According to evGW@r²SCAN, Ag2PbSiO4 in I-4 (at 16 GPa) has a computed band gap of 2.18 eV.
At the HSE03 level, Hf2 N6 Nb1 V3 in P3m1 shows a computed band gap of 0.00 eV.
According to HSE06, Bi1 Cd2 P1 Rb2 in P4mm has a computed band gap of 0.43 eV.
At the SCAN level, Cu4 Ga1 Zr1 in F-43m shows a computed band gap of 0.00 eV.
According to GGA-PBEsol, ordered Sc2Te0.25Se0.75 in I4mm has a computed band gap of 0.00 eV.
At the GW (G₀W₀@r²SCAN) level, Mg2SnCdSe4 in C2/m (on the lattice of Mg2SnZnSe4) shows a computed band gap of 0.89 eV.
According to rVV10, C5H4Br2OS2 in C2/c (under 2 GPa pressure) has a computed band gap of 2.04 eV.
According to HSE06, In4AlN4As in R3m has a computed band gap of 0.00 eV.